{"compound": "BaO6PbSn2", "space_group": "P4/mmm", "system": "+1% axial strain in the [001] direction", "method": "r2SCAN", "mean transverse strain [%]": -0.240}
{"compound": "PbS3Si", "space_group": "R3c", "system": "+2% axial strain in the [0001] direction", "method": "PBEsol", "mean transverse strain [%]": -0.455}